Calculations on Pt₇Ga₂Sn (space group I4/mmm, no. 139) with PET-MAD-S 1.6 (machine-learned potential) yield a formation energy from the elements of -0.47 eV per atom.